First-principles data

PBEsol ΔSCF on r²SCAN+rVV10 geometries gives a C atom (in C9H17HfN2; bonded to H, 2 C and Hf; one of 5 alike) of the adsorbed product of the step O-H* + HfCp(NMe2)3 → O-Hf(C5H5)(NMe2)2* + HNMe2 on hydroxylated monoclinic HfO2(-111), with 2.3 terminal OH and 2.3 bridging OH per nm² (coverage 0.76 per nm²) (remark: its lab check passed, but had no case like this; the product may have lower forms) a BE(C 1s) relative to E_vac of the surface prior to adsorption (single-line experimental calibration) of 289.65 eV.
B3LYP-D4/C-PCM gives the second intermediate in the aqueous cleavage of the Si-N bond of Si(CH3)(OH)2-NHSiH3 (a cluster model of SiCN) by F⁻ (3 further explicit waters, etchant at 1 mol/L, associative path; at this point: adduct) a Si–N(leaving group) distance of 2.097 angstrom, a new Si–F bond length of 1.727 angstrom and a bond angle between the newly attached and departing groups of 173 °.
r²SCAN on r²SCAN+rVV10 geometries gives a surface Ru atom (bonded to 2 H and 9 Ru, and to O of the adsorbate; level with the adsorbate-free surface's top heavy atom; one of 3 alike) beside reacted HCHO (turned into CH3O (with H from the slab, on Ru)) on Ru(0001)-(1×1)-H with H in all fcc hollows (coverage 0.99 per nm²) (remark: other products may be lower) a ground-state Bader charge of Ru of 0.29 e and a Bader charge of Ru with the core hole (hole charge included) of -0.03 e.
r²SCAN+rVV10 predicts that the etch step (*O)2Si(OH)2 + HCl(g) → (*O)SiCl(OH)2 + *OH (HCl breaking the Si-O back bond) on amorphous SiO2 surface bearing 4.1 OH per square nanometre (at a site where one Si atom starts bonded to O at 1.60, O at 1.63, O at 1.64, O at 1.64 Å, 1.45 nm² cell) (remark: one patch of a glass that a learned potential made; one site of one small amorphous model; the surface is metastable, as it has a lower form) has a Si-Cl separation at the saddle point (bond formed in the reaction) of 2.22 angstrom, an O-H separation at the saddle point (bond formed in the reaction) of 0.99 angstrom, a r(Cl-H) at the TS, bond broken of 2.10 angstrom, a r(Si-O) at the TS, bond broken of 2.13 angstrom and a lower limit of the imaginary vibrational frequency at the transition state of 86 cm⁻¹.
r²SCAN with a full core hole gives an O atom (neighbours Ga at 1.82 Å (which has 4 O), Ga at 1.83 Å (4 O), In at 2.20 Å (6 O)) in a-InGaZnO (In:Ga:Zn = 4:2:3) (defect-free, quenched sample 3, 1 eV broadening, energy scale calibrated to ZnO's measured peak) (remark: such values missed their lab check; a learned potential made the glass) an O K-edge absorption onset at a cross section of 0.25 Mb of 532.43 eV, a center of mass of the O K-edge XAS spectrum between 528 and 548 eV of 538.96 eV, a location of the 1st of 3 maxima in the O K-edge absorption cross-section of 534.6 eV, an O K-edge XAS peak position (peak 2 of 3) of 537.2 eV and an energy of the 3rd of 3 absorption maxima at the oxygen K edge of 546.5 eV.
r²SCAN predicts that a nitrogen-site vacancy (V_N) in c-boron nitride (charge +3) (remark: such values missed their lab check) has an average change in nitrogen 1s binding energy from its perfect-crystal value for 12 atoms 2.5 Å from the defect center (initial-state approximation) of 2.23 eV.
LAK + Landauer transport gives the fcc Cu(001) / Si-terminated C11b MoSi2(001) junction (listed from the bottom up, matched at 8:5 surface cells, strained by up to 0.1%, each crystal's close-packed rows turned from the last one's by 18°) (remark: the same calculation in r2SCAN missed its lab check on sharp joins of pure metals; an idealized interface; sensitive to the cell, as the crystal has few channels) an areal resistance of 42.2 fΩ m², a mean probability of electron backscattering into the lower Cu for incidence from that side of 98.1 %, an average reflection probability of electrons arriving from the overlying MoSi2 of 79.8 % and a G/A (Landauer) of 0.02108 ×10¹⁵ S/m².
r²SCAN+rVV10 gives wurtzite AlN with hafnium substituted on 6.25% of cation sites and a compensating cation-vacancy concentration of 2.08% of cation sites ((0001) film at +2% biaxial strain, one quasi-random Al44Hf3N48 cell, single domain) (remark: not checked against measurements) a C11 of 338 GPa, a C12 of 114 GPa, a C13 of 108 GPa, a C33 of 266 GPa and a C44 of 120 GPa.